{"formula": "amorphous In-Zn oxide (In:Zn = 5:1)", "case": "In atom (bonded to 5 O; 2.83 Å from the defect) at interstitial H (charge +1; as a hydroxyl; nearest metals Zn at 2.4 Å, In at 2.6 Å, Zn at 2.7 Å, In at 2.7 Å and In at 2.8 Å)", "xc": "LAK on r2SCAN geometries", "remark": "such values missed their lab check, which had only other elements; a learned potential made the glass", "¹¹⁵In quadrupole coupling C_Q (eQV_zz/h) [MHz]": 295}
{"formula": "amorphous mixed oxide of indium, gallium and zinc in the atomic proportions 2:1:2", "case": "In atom (bonded to 5 O; 2.54 Å from the defect) at interstitial H (charge +1; as a hydroxyl; nearest metals Zn at 2.4 Å, Zn at 2.4 Å, In at 2.5 Å, In at 2.6 Å and Ga at 2.7 Å)", "xc": "LAK on r2SCAN geometries", "remark": "such values missed their lab check, which had only other elements; a learned potential made the glass", "¹¹⁵In quadrupole coupling C_Q (eQV_zz/h) [MHz]": 212}